non-crystalline Ga-Zn oxide of metal composition Ga:Zn = 1:5, Ga atom (bonded to 4 O; 3.93 Å from the defect) at an O vacancy holding one H (charge -1; as H on metal; the missing O was bonded to 4 Zn; nearest metals Zn at 1.6 Å, Zn at 1.7 Å, Zn at 1.7 Å, Zn at 2.2 Å and Zn at 3.5 Å) by LAK on r²SCAN geometries (remark: such values missed their lab check; a learned potential made the glass; metals trap two of the electrons, and in HSE06 such forms are almost never as stable as charge +1) → quadrupole coupling C_Q of ⁷¹Ga 24.8 MHz
Ni2Si (Pnma), dissolved Cr, rich limits set by the pure elements or spontaneous vacancies, ignoring other compounds by RPBE on r²SCAN geometries (remark: the same calculation in r2SCAN missed its lab check) → equilibrium activation energy of diffusion by Ni vacancies, from its most stable site (Ni-rich) 2.87 eV, equilibrium activation energy of diffusion by Ni vacancies, from its most stable site (Si-rich) 1.63 eV
germanium monovacancy near the interface of HfO2 with the (001) face of germanium, 1.8 Å inside the Ge from Ge/HfO2 interface 1 (top (001) face of Ge), site with 4 bonds to Ge by DFT-HSE06 (remark: one site in one model; one charge is only metastable; includes a wider rearrangement of the stack; not converged with the cell's size; this method missed its lab check; includes rebonding) → vertical level above valence band of Ge (charge 0 to +1) -0.26 eV, relaxation energy after the vertical transition (charge 0 to +1) 2.27 eV, mass-weighted displacement ΔQ between the charge states (+1/0) 40.7 amu^½ Å
otherwise H-covered diamond(001)-2×1, reaction BH3(g) → BH2* + H* (dissociative adsorption) at the two atoms of one dimer (bare C and bare C), slab model with a 1.01 nm² lateral cell by HSE06-D3(BJ)//r²SCAN+rVV10 (remark: not checked against measurements) → adsorption energy before reaction (negative if bound) -0.11 eV, reaction energy (from the separated reactants to the product) -3.89 eV
Ni-Al compound Ni2Al3 (P-3m1), Ag(Al), lowest-energy inequivalent site by DFT-r2SCAN → Bader charge of Ag -0.69 e, magnetic moment of Ag 0 μB, relaxation volume 3.8 Å³, shortest Ag-Ni distance 2.54 Å, shortest Ag-Al distance 2.66 Å
homoepitaxial Rh adatom layer on Rh(100), slab area 1.16 × 10⁻¹⁴ cm² per cell by RPBE//rev-vdW-DF2 (remark: not checked against measurements) → mean formation energy per adsorbate (0.9 per nm², against Rh(s)) 0.67 eV, mean formation energy per adsorbate (13.8 per nm², against Rh(s)) 0.00 eV, mean formation energy per adsorbate (17.2 per nm², against Rh(s)) 0.11 eV
silicon-doped Hf0.75Zr0.25O2 in the polar Pca2_1 phase, Si on 6.25% of cation sites, zero pressure, one Hf23Zr7Si2O64 SQS by DFT (LDA) (remark: not checked against measurements; uncertain, as one strain is very soft) → Hill bulk modulus 209 GPa, Hill shear modulus 93 GPa
aqueous conversion of [Ce(C2H5O7P2)(H2O)6] (dodecahedral, doublet, ligand bound by 2 phosphoryl O, protonated at alcohol O and phosphoryl O) to [Ce(C2H5O7P2)(H2O)7] (capped square antiprismatic, doublet, ligand bound by 2 phosphoryl O, protonated at alcohol O and phosphoryl O), balanced by liquid water; ligand, in any protonation state: 1-hydroxyethane-1,1-diphosphonate by r²SCAN-D4/SMD//B3LYP-D4 with no outer waters (remark: not checked against measurements; Ce's f orbital was held fixed, which can move it by several kJ/mol) → standard Gibbs energy change at 25 °C 14.9 kJ/mol
ligand-exchange intermediate for Rh(CH3)F5(g) + Al(CH3)3(g) → Rh(CH3)2F4(g) + Al(CH3)2F(g), quartet, whose only reacting bonds are the old Al-C and the new Al-F, off the path by ωB97X-D3(BJ) → Al-F distance (bond that the reaction forms) 1.67 Å, Al-F Mayer bond order (bond that the reaction forms) 1.04
hydroxylated α-Al2O3(0001), with 15.3 bridging OH per nm², surface O atom (bonded to H and 2 Al, and to Ti of the adsorbate; donating 2 H bonds to O; 0.2 Å above the adsorbate-free surface's top heavy atom) beside intact adsorbed Ti(OMe)4, coverage 0.73 per nm² by r²SCAN+rVV10 → bond length O-H 0.98 Å, shortest bond length O-Al 1.89 Å, longest bond length O-Al 2.15 Å, bond length O-Ti (to the adsorbate) 2.24 Å, shortest hydrogen-bond length from H to its acceptor (donated to O) 2.04 Å
zirconium nitride (ZrN) (Fm-3m), under [211] uniaxial tensile stress by DFT-r2SCAN → strain energy (at 15% tensile strain) 233.6 meV/atom, strain energy (at 16% tensile strain) 258.3 meV/atom, strain energy (at 17.5% tensile strain) 295.1 meV/atom, strain energy (at 20% tensile strain) 354.6 meV/atom
hydroxylated rutile SnO2(110), with 4.7 terminal OH and 4.7 bridging OH per nm², reaction O-SnI3* + H2O → O-SnI2(OH)* + HI (co-reactant's ligand exchange; following O-H* + SnI4 → O-SnI3* + HI; the grafted Sn is bonded to one O and one OH of the surface), simulation box cross-sectional area: 1.29 nm2 by rev-vdW-DF2//r²SCAN+rVV10 (remark: r2SCAN+rVV10 missed its lab check on barriers; sensitive to the slab's thickness; the saddle may be that of another motion) → activation barrier (from the adsorbed state) 1.16 eV, transition-state energy (relative to the separated reactants) 0.55 eV, reverse barrier (from the adsorbed products) 0.02 eV, overall barrier (largest rise from any state to a later one, desorption included) 1.43 eV
a single Au adatom on Os(0001) by transition-state theory on RPBE with r²SCAN+rVV10's prefactor (remark: the same calculation in r2SCAN+rVV10 missed its lab check on barriers; only a scale, as the barrier is under 3 kT) → rate per path of hopping in the easiest direction (250 °C) 1.1e+11 s⁻¹, rate per path of hopping in the easiest direction (400 °C) 1.8e+11 s⁻¹
missing oxygen atom with 2 added hydrogen atoms near the interface of SiO2 with the polar faces of Al0.25Ga0.75N, 1.0 Å inside a-SiO2, from interface 1, the metal face (0001) of Al0.25Ga0.75N against SiO2 by HISS (remark: one site in one model; includes a wider rearrangement of the stack; not checked against measurements) → passivation reaction energy (negative if exothermic) exchanging atoms with H2 molecules (Fermi level at mid-gap of Al0.25Ga0.75N) -1.31 eV
otherwise clean InP(110) surface, reaction AsHC(CH3)3* → AsH* + H* + CH2C(CH3)2(g) (β-hydride elimination; the group's β H atom goes to a surface P atom that is bonded to its site) at two bonded surface atoms (In-AsHC(CH3)3 and P-H), slab model with a 1.47 nm² lateral cell by rev-vdW-DF2//r²SCAN+rVV10 (remark: not checked against measurements) → reaction energy (to the separated products) 1.77 eV, reaction energy (to the adsorbed products, before desorption) 1.40 eV, desorption energy of the gaseous product 0.37 eV
amorphous-phase InGaZnO4, Ga atom (bonded to 5 O; 3.03 Å from the defect) at interstitial H (charge +1; as a hydroxyl; nearest metals Ga at 2.6 Å, In at 2.7 Å, In at 2.7 Å, Ga at 3.0 Å and Zn at 3.4 Å) by DFT-r2SCAN (remark: such values missed their lab check; a learned potential made the glass; includes a lasting rearrangement of the glass; the sign means little, as η is near 1) → quadrupole coupling C_Q of ⁷¹Ga 13.9 MHz, field-gradient asymmetry η 0.90
one Cl atom replacing one O atom in amorphous In-Zn oxide (In:Zn atomic ratio 1:3), O site, d(O–Zn) = 1.98, 2.03, 2.04 Å and d(O–In) = 2.06 Å in the defect-free cell by DD-PBE0 (remark: a learned potential made the glass; not checked against measurements; one site in one model) → Fermi level, counted upwards from the conduction band minimum, at which the ion takes two electrons and parts into a neutral O vacancy and a distant ion (charge +1) 0.22 eV
abstraction SiCl(CH3)3(g) + Cl(g) → SiCl(CH2)(CH3)2(g) + HCl(g) by ωB97M-V//ωB97X-D3(BJ) (remark: this method missed its lab check on activation energies; the saddle lies below the separated products) → activation enthalpy at 298 K (from separated reactants, doublet path) -8.4 kJ/mol
2×1-reconstructed Si(100) slab with both atoms of every dimer singly H-terminated, Mo atom (in Cl4HMo; bonded to H and 4 Cl) of reacted MoOCl4 (split into Cl4Mo (on H) and O (on Si)), 0.85 nm⁻² coverage by r²SCAN ΔSCF on r²SCAN+rVV10 geometries (remark: not checked against measurements; other products may be lower; less sure, as electrons probably drifted into a level that the hole pulls down; about the mean of a spin-split line; less sure for a transition metal in a compound) → core-level Mo 3d5/2 binding-energy shift (relative to Mo bonded to O and 4 Cl in gaseous MoOCl4) -4.69 eV, final-state (screening) part of the Mo 3d5/2 shift (relative to Mo bonded to O and 4 Cl in gaseous MoOCl4) -1.64 eV
α-quartz SiO2 (P3221), C on Si's site next to a vacancy of O, net spin 0 μB at charge +2 and 1 μB at charge +1, in a metastable form at charge +1 by DFT-r2SCAN (remark: one charge is never the lowest (negative U); an unsure charge correction; this method missed its lab check) → transition level above valence band (+2/+1) 3.50 eV, transition level below conduction band (+2/+1) 3.11 eV
gallium phosphide (GaP), (Si(Ga)–V(Ga)) defect complex, charge -2, Cs symmetry, local vibrational mode: the 2nd highest of 4 by PBEsol at r²SCAN's lattice → harmonic wavenumber (64-site cell, one k-point) 428 cm-1
interstitial Ga in amorphous Ta2O5, in the +3 charge state, mean over the most stable site of each cell by DFT-r2SCAN (remark: a learned potential made the glass) → Bader charge of Ga 2.02 e, net spin moment 0.0 μB
non-crystalline In-Zn oxide of metal composition In:Zn = 2:1, O atom (bonded to 2 In and 2 Zn at 2.01 to 2.28 Å), melt-quench model no. 6, without defects by LAK on r²SCAN geometries (remark: such values missed their lab check; a learned potential made the glass) → quadrupole coupling C_Q of ¹⁷O 1.82 MHz
the reaction SiH2Cl2* → SiH2Cl* + Cl* on Ni/Si-terminated NiSi(111) precovered with 1.3 iPr-amd per nm², 1.54 nm² cell, iPr-amd: N,N'-diisopropylacetamidinate by RPBE//rev-vdW-DF2 (remark: the clean surface's cell may differ in width; the clean surface's value is doubtful; it binds differently on the clean surface) → energy of the transition state less that on the clean surface, both relative to the gas 0.51 eV